{"formula": "clean bixbyite In2O3(111) surface", "case": "C atom (bonded to 3 F and C; one of 2 alike) of intact adsorbed hexafluoroacetylacetone (enol), coverage 0.56 per nm²", "xc": "HSE06 ΔSCF on r2SCAN+rVV10 geometries", "remark": "its lab check passed, but had no case like this", "EB(C 1s) (adsorbate-free surface E_vac = 0, calibrated to one experimental line) [eV]": 297.20}